Formula & Case & Theory & Remark & log10 of the Eyring rate constant per bond (s⁻¹) at 80 °C and 1 M etchant \\
\hline
the aqueous oxidation of the Si-Si bond of SiH2-SiH2 in the ring SiH2(SiH2)3 (a cluster model of amorphous silicon) by peracetic acid & 3 further explicit waters, etchant at 1 mol/L, multistep oxidation & PBE0-D3(BJ)/SMD//B3LYP-D4 & this method missed its lab check; the change with temperature is unreliable & -0.5 \\